DFT results

## CaBeAl$_{2}$B in No. 107
DFT-r2SCAN results
total magnetic moment per atom: 0.00 Bohr magnetons per atom